AsAlO<sub>3</sub> in No. 160, at 3 GPa by GW (G0W0@PBE) -> theoretical band gap 5.4 eV
fluorite-type PtSn<sub>2</sub>, -0.8% biaxial strain in the (001) plane by DFT (PBE) -> theoretical band gap 0.0 eV